## PtVO4 (I41md)
HSE06 results
site magnetic moment (max.): 0.83 Bohr magnetons
μ_0M_s: 0.00 T
energy of the lowest non-ferromagnetic order relative to the ferromagnetic state: -3 meV per magnetic atom